Task: estimate the harmonic transition-state theory on r2SCAN+rVV10//rev-vdW-DF2 result for Ru(cyclo[CH2CHCHCHCHCH])* → Ru* + cyclo[CH2CHCHCHCHCH]* on Ru(10-15) with 11.8 O/nm² preadsorbed (slab area 1.35 × 10⁻¹⁴ cm² per cell) (remark: the same calculation in rev-vdW-DF2 missed its lab check on clean surfaces' barriers; the layer rearranges into a higher form than its reference, and a lower one may exist; the barrier may be too high, as the path starts above the reactants' lowest state; the search may have missed a lower arrangement of the layer; a lower path may have been missed; only an estimate, as no saddle converged).
Answer: log10 of the forward rate constant in s⁻¹ (200 °C) -4.9, log10 of the forward rate constant in s⁻¹ (300 °C) -1.8 and log10 of the forward rate constant in s⁻¹ (400 °C) 0.4

Task: estimate the harmonic transition-state theory on r2SCAN+rVV10//rev-vdW-DF2 result for (CH3)3CNH2* → CH3C(CH2)(CH3)NH2* + H* on Rh(111) precovered with 3.0 PF3/nm² (slab area 1.01 × 10⁻¹⁴ cm² per cell) (remark: the same calculation in rev-vdW-DF2 missed its lab check on clean surfaces' barriers; the slab's lower magnetic state isn't used; may be too fast, as any rise to the separated fragments isn't counted).
Answer: log10 of the forward rate constant in s⁻¹ (200 °C) 5.2, log10 of the forward rate constant in s⁻¹ (300 °C) 6.4 and log10 of the forward rate constant in s⁻¹ (400 °C) 7.3

Q: What does harmonic transition-state theory on RPBE//rev-vdW-DF2 give for HCOOH* → COOH* + H* on Ir(111) precovered with 2.9 CH2CHCH2/nm² (slab area 1.03 × 10⁻¹⁴ cm² per cell) (remark: the reactant is unbound in this method, so this means little)?
A: The log10 of the forward rate constant in s⁻¹ (200 °C) is 0.9, the log10 of the forward rate constant in s⁻¹ (300 °C) is 2.8 and the log10 of the forward rate constant in s⁻¹ (400 °C) is 4.1.

Task: estimate the harmonic transition-state theory on RPBE//rev-vdW-DF2 result for the reaction MoO(OH)Br2* → MoO2Br2* + H* on Mo/Si-terminated tetragonal MoSi2(110).
Answer: log10 of the forward rate constant in s⁻¹ (200 °C) 6.0, log10 of the forward rate constant in s⁻¹ (300 °C) 7.2, log10 of the forward rate constant in s⁻¹ (400 °C) 8.1 and log10 of the backward rate constant in s⁻¹ (300 °C, per site at unit coverages) 6.6

Q: What does harmonic transition-state theory on rev-vdW-DF2 give for the reaction CuCl* + H* → Cu* + HCl* on Al-terminated θ-CuAl2(001) precovered with 19.2 H per nm² (1.46 nm² cell) (remark: this method missed its lab check on clean surfaces' barriers; the surface itself rearranges; the layer rearranges into a higher form than its reference, and a lower one may exist)?
A: The log10 of the forward rate constant in s⁻¹ (200 °C, per site at unit coverages) is -10.3, the log10 of the forward rate constant in s⁻¹ (300 °C, per site at unit coverages) is -6.2, the log10 of the forward rate constant in s⁻¹ (400 °C, per site at unit coverages) is -3.3 and the log10 of the backward rate constant in s⁻¹ (300 °C, per site at unit coverages) is 4.0.

Q: What does harmonic transition-state theory on r2SCAN+rVV10//rev-vdW-DF2 give for the reaction Al(CH3CH(CH2)CH3)3* → Al(CH3CH(CH2)CH3)2* + CH3CH(CH2)CH3* on Al/Ni-terminated NiAl(110) precovered with 1.8 acac per nm² (1.64 nm² cell, acac: acetylacetonate) (remark: the same calculation in rev-vdW-DF2 missed its lab check on clean surfaces' barriers; may be too fast, as any rise to the separated fragments isn't counted)?
A: The log10 of the forward rate constant in s⁻¹ (200 °C) is 10.4, the log10 of the forward rate constant in s⁻¹ (300 °C) is 10.9, the log10 of the forward rate constant in s⁻¹ (400 °C) is 11.2 and the log10 of the reaction probability per collision from the gas (300 °C, if the layer doesn't block it) is 0.0.

Task: estimate the harmonic transition-state theory on r2SCAN+rVV10//rev-vdW-DF2 result for the reaction Co(Me-amd)2* → Co(CH3NC(CH2)NCH3)(Me-amd)* + H* on Si-terminated CoSi2(111) precovered with 6.1 I per nm² (1.49 nm² cell, Me-amd: N,N'-dimethylacetamidinate) (remark: the same calculation in rev-vdW-DF2 missed its lab check on clean surfaces' barriers; an adsorbed state may be short-lived; the surface itself rearranges; the search may have missed a lower arrangement of the layer; may be too fast, as any rise to the separated fragments isn't counted; may be bound too weakly, as this method favours another spin).
Answer: log10 of the forward rate constant in s⁻¹ (200 °C) -9.9, log10 of the forward rate constant in s⁻¹ (300 °C) -6.3 and log10 of the forward rate constant in s⁻¹ (400 °C) -3.7

Task: estimate the harmonic transition-state theory on RPBE//rev-vdW-DF2 result for the reaction CHNH2* → CNH2* + H* on Al-terminated Ni2Al3(10-11).
Answer: log10 of the forward rate constant in s⁻¹ (200 °C) -2.1, log10 of the forward rate constant in s⁻¹ (300 °C) 0.6, log10 of the forward rate constant in s⁻¹ (400 °C) 2.5 and log10 of the backward rate constant in s⁻¹ (300 °C, per site at unit coverages) 0.6

Q: What does harmonic transition-state theory on optB88-vdW//rev-vdW-DF2 give for HCHO* → CH2* + O* on Mo(110) precovered with 1.7 C6H6/nm² (slab area 1.75 × 10⁻¹⁴ cm² per cell) (remark: the same calculation in rev-vdW-DF2 missed its lab check on clean surfaces' barriers)?
A: The log10 of the forward rate constant in s⁻¹ (200 °C) is 8.9, the log10 of the forward rate constant in s⁻¹ (300 °C) is 9.7, the log10 of the forward rate constant in s⁻¹ (400 °C) is 10.2 and the log10 of the backward rate constant in s⁻¹ (300 °C, per site at unit coverages) is -5.4.

Task: estimate the harmonic transition-state theory on RPBE//rev-vdW-DF2 result for adsorbed CH3N(CH3)CH2C(CH3)O → adsorbed CH3N(CH3)CHC(CH3)O + adsorbed H on η2-CuAl(001) with Al/Cu termination, lattice axes labelled so that b < c < a (remark: a much lower path may exist).
Answer: log10 of the forward rate constant in s⁻¹ (200 °C) 3.0, log10 of the forward rate constant in s⁻¹ (300 °C) 5.0, log10 of the forward rate constant in s⁻¹ (400 °C) 6.4, log10 of the backward rate constant in s⁻¹ (300 °C, per site at unit coverages) 4.7 and log10 of the reaction probability per collision from the gas (300 °C) -4.5

Task: estimate the harmonic transition-state theory on r2SCAN+rVV10//rev-vdW-DF2 result for the SiH3CH3* → SiH2CH3* + H* step on Co/Si-terminated CoSi(100) carrying 3.2 preadsorbed N,N'-dimethylacetamidinate (Me-amd) ligands per nm² (1.56 nm² cell, Me-amd: N,N'-dimethylacetamidinate) (remark: the same calculation in rev-vdW-DF2 missed its lab check on clean surfaces' barriers; it may split as it lands; the layer has a lower arrangement that the search missed; the slab's lower magnetic state isn't used).
Answer: log10 of the forward rate constant in s⁻¹ (200 °C) 5.7, log10 of the forward rate constant in s⁻¹ (300 °C) 6.9 and log10 of the forward rate constant in s⁻¹ (400 °C) 7.8

Q: What does harmonic transition-state theory on rev-vdW-DF2 give for CH2CH* dissociation into CH2* and CH* on the Al/Ru-terminated RuAl(110) surface (remark: this method missed its lab check on barriers)?
A: The log10 of the forward rate constant in s⁻¹ (200 °C) is 3.0, the log10 of the forward rate constant in s⁻¹ (300 °C) is 4.8, the log10 of the forward rate constant in s⁻¹ (400 °C) is 6.1 and the log10 of the backward rate constant in s⁻¹ (300 °C, per site at unit coverages) is 1.8.

Task: estimate the harmonic transition-state theory on RPBE//rev-vdW-DF2 result for H transfer from adsorbed CH3CH(CH3)NCCH3 to the Ni/Si-terminated NiSi(010) surface (unit cell with b < a < c) to give CH3CH(CH3)NCCH2* and H*.
Answer: log10 of the forward rate constant in s⁻¹ (200 °C) 2.3, log10 of the forward rate constant in s⁻¹ (300 °C) 4.1, log10 of the forward rate constant in s⁻¹ (400 °C) 5.4 and log10 of the backward rate constant in s⁻¹ (300 °C, per site at unit coverages) 5.4

Q: What does harmonic transition-state theory on RPBE//rev-vdW-DF2 give for the Si2H6* → 2 SiH3* step on the Si-terminated NiSi2(111) surface at a precoverage of 7.8 CO per nm² (slab area 1.15 × 10⁻¹⁴ cm² per cell) (remark: the surface itself rearranges; the layer rearranges into a lower form than its reference; the layer has a lower arrangement that the search missed; counts from the reactant's rearranged layer; the top may be too high, as its layer is in a higher form than the reactant's; the layer is metastable; the reactant is unbound in this method, so this means little)?
A: The log10 of the forward rate constant in s⁻¹ (200 °C) is -6.7, the log10 of the forward rate constant in s⁻¹ (300 °C) is -3.6 and the log10 of the forward rate constant in s⁻¹ (400 °C) is -1.4.

Q: What does harmonic transition-state theory on r2SCAN+rVV10//rev-vdW-DF2 give for the Cu(111) surface reaction Cp → cyclo[CCHCHCHCH] + H (all species adsorbed) (remark: the same calculation in rev-vdW-DF2 missed its lab check on barriers)?
A: The log10 of the forward rate constant in s⁻¹ (200 °C) is -5.5, the log10 of the forward rate constant in s⁻¹ (300 °C) is -2.3, the log10 of the forward rate constant in s⁻¹ (400 °C) is 0.0 and the log10 of the backward rate constant in s⁻¹ (300 °C, per site at unit coverages) is 6.5.

Task: estimate the harmonic transition-state theory on rev-vdW-DF2 result for the reaction SiHCl3* → SiHCl2* + Cl* on Si-terminated ZrSi2(021) (axes c < a < b) (remark: this method missed its lab check on barriers; the saddle is mainly another motion than the bond's breaking).
Answer: log10 of the forward rate constant in s⁻¹ (200 °C) 9.0, log10 of the forward rate constant in s⁻¹ (300 °C) 9.5, log10 of the forward rate constant in s⁻¹ (400 °C) 9.9, log10 of the backward rate constant in s⁻¹ (300 °C, per site at unit coverages) -3.7 and log10 of the reaction probability per collision from the gas (300 °C) -3.3